DFT results

Ga$_{3}$InTe$_{3}$S (P3m1, no. 156), under biaxial strain of -1% in the (0001) plane by HSE06+D3 -> min. optical phonon freq. at Γ (imag. as negative) 14.64 cm^-1
Hg$_{2}$Cd$_{2}$SeS$_{2}$Te (Pm, no. 6), ε_[010] = -1%, uniaxial by PBEsol (remark: without LO-TO splitting) -> highest optical phonon frequency at Γ 264 cm^-1
Mn$_{3}$Cd$_{5}$Se$_{4}$Te$_{4}$ (R3m, no. 160) by MACE-MPA-0 (machine-learned potential) (remark: not the ground state) -> E$_{f}$ -0.44 eV atom⁻¹
Zn$_{3}$Ta (P-6m2, no. 187) by PBEsol -> ρ(300 K) 28.6 μΩ-cm
Zn$_{6}$CuCa$_{2}$ (P-3m1, no. 164) by SOGGA -> E$_{f}$ -0.16 eV atom⁻¹
NiIrGeSi (Pmc2$_{1}$, no. 26) by HSE06 -> average volume per atom 13.7 A^3/atom
Zn4SSe2Te (P3m1) by mTASK -> CBM effective mass 0.20 m₀
CuFr$_{2}$Cl$_{5}$ (P4/mmm, no. 123) by PBEsol -> stiffness matrix element C13 11.72 GPa, stiffness matrix element C33 24.20 GPa, stiffness matrix element C44 10.13 GPa, highest spin moment of any atom 0.303 Bohr magnetons, ν$_{VRH}$ 0.269, longitudinal wave velocity of the polycrystalline aggregate 2.200 km s⁻¹
PbK$_{6}$GeSe$_{6}$ (Cm, no. 8) by PBEsol -> Voigt–Reuss–Hill shear modulus 8.81 GPa, aggregate Young's modulus Y (VRH) 22.51 GPa, Γ-point frequency of the computational cell's topmost phonon branch 288.4 cm^-1, ΔE$_{mix}$ vs. C2/m K$_{3}$GeSe$_{3}$ and C2/m K$_{3}$PbSe$_{3}$ -2.782 meV per atom, ν$_{VRH}$ 0.278, longitudinal wave velocity of the polycrystalline aggregate 2.820 km s⁻¹
CrB-type calcium monosilicide (Cmcm, no. 63) by LDA -> N(E) within ~0.2 eV of E$_{F}$ 0.480 states/eV per atom, ⟨v$_{F}$⟩ 3.663 10⁵ m/s
CuAg$_{3}$Cl$_{4}$ (I-42m, no. 121), +3.6% equibiaxial strain in (100), other strain components zero by r2SCAN (remark: without LO-TO splitting) -> highest optical phonon frequency at Γ 206 cm^-1
Ti6PtSn (Pm-3) by rSCAN -> average volume per atom 16.7 A^3/atom
Ti4GeSiC2 (P-6m2) by r2SCAN -> calculated energy band gap 0.00 eV
Sc$_{4}$ZnP$_{4}$S (R3m, no. 160) by HSE06 -> calculated lowest direct band-gap energy E$_{dir}$ 2.117 eV
ZnBeCd$_{2}$S$_{2}$Se$_{2}$ (Pm, no. 6) by LDA (remark: doubtful: it includes the strain energy of another functional's geometry) -> ΔE$_{mix}$ vs. Pmn21 CdZnSSe and Pmn21 CdBeSSe 5.493 meV per atom
Ni$_{3}$La$_{2}$Ge (P-6m2, no. 187), under biaxial strain of +1% in the (0001) plane by HSE06 -> average volume per atom 20.3 A^3/atom